At the DFT-HSE06 level, the aluminum-sulfur pair (Al_C–S_C) in diamond (C) (charge 0, spin 1/2, about Cs symmetry, nucleus: C with 4 C at 1.48 to 1.55 Å, 2.64 Å from the atom with the most spin, mean of 2 alike) shows a carbon-13 contact hyperfine coupling of 9.26 MHz, an axial component b of the carbon-13 hyperfine tensor (A∥ = a + 2b) of 2.89 MHz, a local spin population from Voronoi analysis of 0.024 electrons, a net s-electron spin within the atom's projector augmented-wave sphere of 0.001 electrons and a p-orbital spin population in the atom's PAW sphere of 0.005 electrons.
At the r2SCAN on HSE06 geometries level, Re on Si's site in 4H-SiC (space group P63mc) (4H polytype, charge +1, spin 1, on the quasi-cubic site of Si, about C3v symmetry, nucleus: C with 3 Si at 1.89 to 1.91 Å and 1 Re at 1.97 Å, 1.97 Å from the atom with the most spin, mean of 3 alike) (remark: in a test radical the isotropic part was over 25% off the all-electron value) shows a carbon-13 contact hyperfine coupling of -8.85 MHz and an axial component b of the carbon-13 hyperfine tensor (A∥ = a + 2b) of -0.96 MHz.